Task: estimate the r2SCAN result for La$_{6}$C$_{2}$NS$_{3}$ (space group C2/m).
Answer: formation energy per atom -1.56 eV per atom

Q: What does r2SCAN+rVV10 give for C$_{7}$H$_{7}$NO$_{5}$U (space group P$\bar{1}$)?
A: The formation energy per atom is -0.86 eV per atom.

Q: What does r2SCAN give for the La-Sc-Cu-Ga compound LaSc$_{2}$Cu$_{2}$Ga$_{2}$ (space group R$\bar{3}$m)?
A: The formation energy per atom is -0.47 eV per atom.

Task: estimate the r2SCAN result for niobium nickel indium carbide (Nb$_{4}$NiInC$_{2}$) (space group P$\bar{6}$m2).
Answer: formation energy per atom -0.43 eV per atom